Calculated properties

r2SCAN+rVV10//rev-vdW-DF2 run on the reaction SiF2I* → SiF2* + I* on Si-terminated tetragonal MoSi2(112) (remark: the same calculation in rev-vdW-DF2 missed its lab check; further bonds break past the saddle) finished: energy barrier for the surface reaction from the adsorbed initial state = 0.64 eV
PBE0-D3(BJ)//ωB97X-D3(BJ) run on the gas-phase dissociative ionization e⁻ + RhCp(CO)(SMe2) → RhCp(CO)⁺ + Me2S + 2 e⁻ (remark: not checked against measurements) finished: thermochemical threshold at 0 K = 8.57 eV
GGA-PBEsol run on S substituting for Sc at the Σ5 (310)[001] symmetric tilt grain boundary in L12 Al3Sc, one solute atom per 1.06 nm² (remark: not checked against measurements) finished: Rice-Wang change in work of separation per solute atom, solute at its most stable site on either fracture surface (negative if embrittling) = -1.67 eV
HSE06 on r2SCAN geometries run on amorphous phase of In-Ga-Zn-O with 10:1:1 cation stoichiometry, O atom (bonded to 4 In at 2.19 to 2.36 Å), defect-free quenched configuration #3 (remark: such values missed their lab check; a learned potential made the glass) finished: C_Q(¹⁷O) = -1.64 MHz
CCSD(T)//ωB97X-D3(BJ) run on the gas-phase ion-pair formation e⁻ + TiCpH → TiH⁺ + Cp⁻ + e⁻ (remark: not checked against measurements) finished: thermochemical threshold at 0 K = 9.45 eV
HSE06 on r2SCAN geometries run on non-crystalline Ga-Zn oxide of metal composition Ga:Zn = 2:1, O atom (bonded to 2 Ga and 1 Zn; to 3 Ga and 1 Zn without the defect; 3.86 Å from the defect) at interstitial H (charge +1; as a hydroxyl; nearest metals Zn at 2.3 Å, Ga at 2.4 Å, Zn at 2.6 Å, Zn at 2.8 Å and Ga at 3.1 Å) (remark: such values missed their lab check; a learned potential made the glass) finished: C_Q(¹⁷O) = -3.57 MHz
rev-vdW-DF2//r2SCAN+rVV10 run on surface-fluorinated α-Al2O3(0001), 10.2 F nm⁻², reaction Al* + 3 F* + 2 Sn(acac)2(g) → Al vacancy + AlF(acac)2(g) + 2 SnF(acac)(g) at a top Al atom (originally bonded to 3 F and 3 O), reconstructed surface, 1.37 nm² cell (remark: r2SCAN+rVV10 missed its lab check on which materials etch; the starting site has a lower form; the surface has many rebuilt forms, and lower ones may exist) finished: overall energy of reaction per atom etched = 2.64 eV
HSE run on Hf interstitial near the m-HfO2(001)/a-SiO2 interface, amorphous SiO2 layer, 1.1 Å away from interface 2, bonded to 5 oxygen atom(s) when the charge is +4 and 6 when it is -2 (remark: one site in one model; includes a wider rearrangement of the stack; the defect moves or rebonds away from this site; this method missed its lab check) finished: effective correlation energy U_eff at charge state +2 = 2.15 eV, effective correlation energy U_eff at charge state +1 = -0.98 eV, effective correlation energy U_eff at charge state 0 = 2.14 eV, effective correlation energy U_eff at charge state -1 = -0.29 eV
ωB97M-V/SMD//B3LYP-D4 run on second intermediate in the aqueous cleavage of the Si-N bond of Si(NH2)2F-NHSiH3 (a cluster model of silicon nitride) by acid hydrolysis with H3O⁺, 6 further explicit waters, etchant at 1 mol/L, associative path; at this point: adduct finished: Wiberg index of the scissile Si–N bond to the leaving group = 0.78, charge of the central Si in Knizia's intrinsic atomic orbital scheme = 1.81 e, IAO atomic charge on the departing N atom = -1.18 e, WBI of the newly formed Si–O bond = 0.66
RPBE run on Cu adatom on fcc Cu(100), bulk-truncated surface (remark: not checked against measurements) finished: formation energy with respect to the bulk = 0.55 eV
transition-state theory with Eckart tunneling on ωB97M-V//ωB97X-D3(BJ) run on the gas-phase silylation SiH3I + SiH4 → Si2H6 + HI (remark: not checked against measurements) finished: log10 of the high-pressure-limit rate constant (cm³ molecule⁻¹ s⁻¹) at 100 °C = -43.2, log10 of the high-pressure-limit rate constant (cm³ molecule⁻¹ s⁻¹) at 200 °C = -36.6, log10 of the high-pressure-limit rate constant (cm³ molecule⁻¹ s⁻¹) at 300 °C = -32.2, log10 of the high-pressure-limit rate constant (cm³ molecule⁻¹ s⁻¹) at 400 °C = -29.1
r2SCAN-D4//ωB97X-D3(BJ) run on gas-phase dissociation GaMe3(PH3) → GaMe3 + PH3 (remark: not checked against measurements) finished: bond dissociation energy (BDE) at 0 K = 0.33 eV